DFT results

Formula; Symmetry; System; Method; Remark; Result
HfO2/SiO2 on Si(001); -; "Si atom (bonded to 4 Si at 2.36 to 2.38 Å; 5.4 Å from the defect's centre; 1.7 Å into the Si from the Si/SiO2 interface at the channel's upper face) at interstitial H (charge -1; 0.9 Å into the amorphous SiO2 from the Si/SiO2 interface at the channel's upper face) in a stack"; PBEsol ΔSCF on HSE06 geometries; "atoms' shifts narrowly missed their lab check; one small model of the interface; the frozen core made Si's shifts 12% too large in test molecules"; "core-level Si 2p binding-energy shift (relative to the mean line inside the Si without the defect) -0.34 eV; initial-state part of the Si 2p shift (relative to the mean line inside the Si without the defect) -0.46 eV; final-state (screening) part of the Si 2p shift (relative to the mean line inside the Si without the defect) 0.12 eV"
InGaZnO4 (indium gallium zinc oxide); P2/m; defect pair of a silicon-on-gallium substitution and the zinc vacancy (Si_Ga–V_Zn), Ga and Zn ordered in rows, charge 0, spin 1/2, about C1 symmetry, nucleus: Si with 4 O at 1.62 to 1.68 Å, part of the defect, 5.26 Å from the atom with the most spin; PBEsol on HSE06 geometries; this charge is never the stable one; net spin on the atom (in its Voronoi cell) 0.000 electrons
α-cristobalite SiO2(101) surface with 4.9 single silanol groups per nm²; -; "O atom (in C2H6AlO3; bonded to 2 O) of the adsorbed product of the step O-AlMe2* + O3 → O-AlMe(CH2-OOOH)* (earlier: AlMe3 monomer binds at O-H and loses Me as CH4), surface coverage 0.61 nm⁻²"; r²SCAN ΔSCF on r²SCAN+rVV10 geometries; "not checked against measurements; the product may have lower forms"; initial-state part of the O 1s shift (relative to O bonded to 2 O in gaseous O3) -4.91 eV
thiophene adsorbed on hydroxylated monoclinic HfO2(-111), with 2.3 terminal OH and 2.3 bridging OH per nm²; -; adsorbed as the whole molecule, 0.76 per square nanometre; r²SCAN+rVV10; -; "deformation energy of the surface 0.12 eV; deformation energy of the adsorbate 0.02 eV; interaction energy of the deformed adsorbate and surface -1.01 eV; nonlocal dispersion term of the adsorption energy -0.39 eV"
the gas-phase dissociation RhMe3 → RhMe2 + CH3; -; -; PBE0-D3(BJ)//ωB97X-D3(BJ); not checked against measurements; bond dissociation energy at 0 K 2.38 eV
CuAu-I ordered In0.5Ga0.5As; -; defect pair of the arsenic vacancy and hydrogen at an interstitial site (V_As–H_i), In and Ga in alternate (001) planes (the real alloy is mostly random), charge 0, Cs symmetry, local vibrational mode: the 3rd highest of 3, a bend or wag of H across its bond to Ga; r²SCAN; the structure may be metastable in r2SCAN; "harmonic wavenumber 491 cm-1; harmonic wavenumber (64-site cell, one k-point) 519 cm-1; harmonic wavenumber (D in place of the defect's H) 355 cm-1"
CO2* dissociation to CO* + O* on O/Ru(0001) with an initial coverage of 5.9 O atoms/nm²; -; cell cross-section 1.02 nm^2; rev-vdW-DF2; "this method missed its lab check on clean surfaces' barriers; the barrier may be too high, as the path starts above the reactants' lowest state; it binds differently on the clean surface"; energy of the transition state less that on the clean surface, both relative to the gas 0.70 eV
the gas-phase dissociation TaMeCl2 → TaCl2 + CH3; -; -; CCSD(T)//ωB97X-D3(BJ); "not checked against measurements; a ground state's spin is unsure"; bond dissociation energy at 0 K 2.96 eV
Si(111), with one Cl on each top Si atom; -; recoil ejection of SiCl from the surface, kick 50° from the outward normal at a random open azimuth to the group SiCl as a whole, which has 3 Si-Si bonds to the surface and whose Si lies 2.06 Å below the highest atom, 1.15 nm² cell at 0 K; r²SCAN; on a coarse k-mesh that may miss the band edges; calculated band gap of the slab (before the kick) 1.36 eV
layered hexagonal AlN alloyed with Sc (29.2% of the cation sublattice), flat layers imposed; -; fully relaxed Al34Sc14N48 supercell, one special quasi-random structure; LDA; -; "lattice constant a 3.389 Å; lattice constant c 4.219 Å"
aqueous cleavage of the Si-O bond of Si(CH(CH3)2)(OH)2-OSiH3 (a cluster model of a low-k film or a silane's monolayer) by HF; -; plus 3 explicit H2O, etchant conc. 1 M, proceeding associatively; ωB97M-V/C-PCM//B3LYP-D4; this method missed its lab check; "Gibbs energy of the reactant complex relative to the separated reactants (25 °C) 24.0 kJ/mol; Gibbs energy of the first transition state relative to the separated reactants (Si-F forms and H transfer, 25 °C) 73.5 kJ/mol; Gibbs energy of the first intermediate relative to the separated reactants (adduct, 25 °C) 72.3 kJ/mol; Gibbs energy of the second intermediate relative to the separated reactants (adduct, 25 °C) 45.8 kJ/mol; Gibbs energy of the third transition state relative to the separated reactants (Si-O breaks, 25 °C) 45.5 kJ/mol; Gibbs energy of the product complex relative to the separated reactants (25 °C) 10.5 kJ/mol"
P on Se's site in free-standing monolayer 2H-MoSe2; -; -; r²SCAN+rVV10; -; most stable charge with Fermi level in mid gap -1 e
SiGe (F-43m) with Bi on 6.25% of the Si sites (1.5×10²¹ cm⁻³); -; ordered alloy, periodic array of neutral dopants, at the undoped r2SCAN lattice, no spin-orbit coupling; HSE06 on r²SCAN geometries; "this method missed its lab check; the sampled k-points may miss some valleys"; "optical effective mass (undoped host with as many electrons in jellium) 0.374 m_e; unscreened plasma energy (undoped host with as many electrons in jellium) 2.32 eV"
rutile tin(IV) oxide; -; barium-on-tin substitution (Ba_Sn); r²SCAN; -; "distance from the Ba atom to its nearest neighbour, O (charge -2) 2.38 Å; displacement of the Ba atom from the lattice site (charge -2) 0.46 Å"
Ge:Sb (Fd-3m, [Sb] = 8.1×10²⁰ cm⁻³, 1.85% of Ge sites); -; neutral dopants arranged periodically, fixed undoped r2SCAN cell, without spin-orbit interaction, E_c evaluated at L; TASK on r²SCAN geometries; "not checked against measurements; the sampled k-points may miss some valleys"; Fermi level above the conduction band edge (undoped host with as many electrons in jellium) 0.451 eV
NH2/NH-terminated a-Si3N4 (4.3 NH2 nm⁻², 4.3 NH nm⁻²); -; etch step (*N)3Si(NH2) + HF(g) → (*N)2SiF(NH2) + *NH (HF breaking the Si-N back bond), Si center with Si-N distances of 1.73, 1.73, 1.79 and 1.79 Å before reaction, 1.79 Å bond cleaved, 1.16 nm² simulation cell; RPBE//r²SCAN+rVV10; "not checked against measurements; its edge-sharing tetrahedra may be unusually reactive; one patch of a glass that a learned potential made; one site of one small amorphous model; the surface is metastable, as it has a lower form"; reaction energy (from the separated reactants to the product) -1.36 eV